Computed values

LaAlSeS (space group Pm) by mBEEF (remark: doubtful: the cell and its end members may not have kept one structure) → LaAlSe2–LaAlS2 mixing energy (Pmn21 endmembers as reference) 9.203 meV per atom